Simulation summary

Crystal & Space group & Case & Method & Remark & Result \\
\hline
RhCuSe4 & P2/m & (100) surface, 14.4 Å film & HSE & - & DOS near EF (about ±0.2 eV) 0.431 states/eV per atom \\
RbNaSe (rubidium sodium selenide) & P4/nmm & neutral O_i, calculated in a cell of 24 atoms & r²SCAN & - & maximum atomic displacement in the host lattice 0.347 Å \\
Y3RuO7 & C2221 & Co substituting for Ru, 1 in 4 & r2SCANh & not the ground state & calculated energy separation between the highest filled and lowest empty states 1.274 eV; total spin moment per cell 11 μB; largest on-site spin moment 1.854 μB \\
Zr6NbMoC8 & C2/m & S substituting for C (site 2 of 4), 1 in 24 & HSE & doubtful: it includes the strain energy of another functional's geometry & substitution energy E_sub -1.06 eV \\
CuBiO3 (copper bismuth oxide) & - & (001) film, roughly 13 angstroms thick, using the ordered phase's crystallographic axes, outermost bismuth atoms replaced by antimony & HLE16 & - & calculated Eg 0.38 eV \\
RuIr3 & Pm-3m & (111) surface, 11.0 Å film & TM & - & WF 5.39 eV \\
intermetallic Sr2MgAu & - & (110) film, roughly 8 angstroms thick, using the ordered phase's crystallographic axes, outermost gold atoms replaced by silver & WC & doubtful & DOS near EF (about ±0.2 eV) 0.874 states/eV per atom \\
La4AgZn2Al & R-3m & (10-10) surface, 4.6 Å film & GGA-PBEsol & - & surface energy per unit area 1.02 J m⁻² \\
CuNbO3 (copper niobium oxide) & P21/c & - & SG4 & doubtful & hole conductivity effective mass (directional harmonic mean) 2.361 m₀ \\
intermetallic MgNbRuAl(110) & F-43m & 13.3 Å thick layer & HISS & doubtful: it includes the strain energy of another functional's geometry & surface energy per unit area 2.23 J m⁻² \\
SnPt3S2Se6 & - & neutral V_Se (site 6 of 6) in a sheet, 36-atom supercell, referenced to the pure elements & MACE-MPA-0 (machine-learned potential) & - & formation energy 1.68 eV \\
Ru2NiCu5 & P3m1 & - & GGA-PBEsol & - & DOS near EF (about ±0.2 eV) 0.839 states/eV per atom; Voigt–Reuss–Hill shear modulus 74.86 GPa; Hill-averaged Young's modulus 200.5 GPa; C11 332.2 GPa; C12 187.5 GPa; C13 124.7 GPa \\
NiF3 (nickel fluoride) & R-3 & - & r²SCAN & - & calculated Eg 0.80 eV \\
IrWO4 (iridium tungsten oxide) & I41md & - & vdW-DF-cx & - & DOS near EF (about ±0.4 eV) 0.468 states/eV per atom \\
Ti2WNb2C5 (titanium tungsten niobium carbide) & R3m & neutral V_C (next to 3 Nb and 3 Ti), 40-atom supercell, referenced to the pure elements & r²SCAN & - & formation energy 0.85 eV \\
SnSi4C3Ge2 & Imm2 & sheet, 2L & optB88-vdW & - & DOS near EF (about ±0.2 eV) 0.162 states/eV per atom \\
Ba4InO & I41/a & (001) surface, 13.5 Å film & GGA-PBEsol & - & DOS near EF (about ±0.2 eV) 1.164 states/eV per atom \\
Sb2OS2(100) & Cmc21 & 5.8 Å thick layer & r²SCAN & doubtful: the cells may differ in a second way, such as a distortion that only some of them made, so their differences needn't come from the stated change & calculated Eg 0.93 eV \\
intermetallic YCu4Zn2 & I4/mmm & - & PET-MAD-S 1.6 (machine-learned potential) & - & formation energy from the elements -0.24 eV per atom \\
Sc3CoCu2 & Cmmm & (010) surface, 6.7 Å film & HSE12s & - & WF 3.68 eV \\
intermetallic Hf3Ru2Ir & P4/mmm & - & r²SCAN & - & unit-cell edge length a 3.267 Å; lattice parameter c 9.574 Å \\
Ca5Mg & P-6m2 & (11-20) surface, 7.6 Å film & r2SCAN+D3(BJ)-ATM & - & WF 2.67 eV \\
ZrCuAl2 & P4/mmm & neutral Cu vacancy, 32-atom cell & HSE & - & DOS near EF (about ±0.4 eV) 0.313 states/eV per atom \\
intermetallic Mg3Pt12Bi & P4/mmm & neutral V_Pt (site 5 of 5), calculated in a cell of 32 atoms & BLYP & - & DOS near EF (about ±0.4 eV) 0.676 states/eV per atom \\
Au2Cu8Si (gold copper silicide) & C2/m & - & r²SCAN & - & formation energy from the elements -0.03 eV per atom \\
ordered CsK0.5Na0.5AuAs & Pm & - & r²SCAN & - & atomic volume 33.4 Å3/atom \\
intermetallic Au3CuIn(100) & Pmmn & 8.3 Å thick layer & HSE & - & WF 4.45 eV \\
Cu2CdSnSe2Te2 & Fmm2 & - & r²SCAN & - & atomic volume 27.4 Å3/atom \\
FePSe & P21/c & - & r²SCAN & - & min. internuclear distance 2.287 Å \\
YSc2Sb3 (yttrium scandium antimonide) & I4/mmm & - & GGA-PBEsol & - & DOS near EF (about ±0.2 eV) 0.178 states/eV per atom; Voigt–Reuss–Hill shear modulus 37.30 GPa; Hill-averaged Young's modulus 94.87 GPa; C11 115.3 GPa; C12 69.95 GPa; C13 20.99 GPa \\
intermetallic YAgCuIn(110) & F-43m & 4.8 Å thick layer & DFT-LDA & - & WF 3.90 eV \\
intermetallic ScRhPtSn(100) & I-4m2 & 6.3 Å thick layer & r2SCAN+D3(BJ) & - & WF 4.01 eV \\